Sb2PoTe2 in P-3m1, #164
functional: rev-vdW-DF2
calculated band gap: 0.00 eV

NbFeB in P-62m
functional: r2SCAN, from the optical spectrum
plasma energy of the free electrons: 2.23 eV

NaZrTcH6 in P4/nmm, #129
functional: r2SCAN
volume: 9.4 Å³ per atom

SrPd2Ga2 in I4/mmm, #139
functional: r2SCAN, for the best-conducting or the mean polarisation
remark: above a zero of ε1 at 3.85 eV that is too damped to count
energy of the lowest plasmon for the best-conducting or the mean polarisation: 12.35 eV